{"compound": "(101) surface of α-cristobalite SiO2 with 4.9 Q³ silanols/nm²", "system": "band of the symmetric C-H stretch of CH3 bonded to O (one mode per cell) at the reacting site after the step O-H* + Hf(MeCp)2Me(OMe) → O-Hf(MeCp)2(OMe)* + CH4, cell area 1.6 nm²", "method": "r²SCAN+rVV10", "remark": "not checked against measurements; the product may have lower forms", "out-of-plane IR intensity per cell [km/mol]": 23}
{"compound": "Si(110) covered with hydrogen except at the reacting site", "system": "band of the Si-H stretch of SiH3 bonded to Ge (2 modes per cell) at the reacting site after the step SiH4(g) → SiH3* + H* (at two bonded surface atoms (bare Ge and bare Ge)), cell area 1.3 nm²", "method": "GGA-PBEsol", "remark": "not checked against measurements; the product may have lower forms", "out-of-plane IR intensity per cell [km/mol]": 28}
{"compound": "β-Si3N4(0001) (NH2: 6.0 nm⁻², NH: 6.0 nm⁻²)", "system": "band of the antisymmetric Mo-Cl stretch of Cl bonded to Mo (mixed with the skeletal bend at Mo bonded to three Cl and two N; skeletal bend at Si bonded to four N; one mode per cell) at the reacting site after the step N-MoCl4* + NH3 → N-MoCl3(NH2)* + HCl (earlier: MoCl5 binds at N-H and loses Cl as HCl; one surface proton had also moved), cell area 1.5 nm²", "method": "r²SCAN+rVV10", "remark": "not checked against measurements; the product may have lower forms; less sure, as it couples to atoms that were held", "out-of-plane IR intensity per cell [km/mol]": 1.4}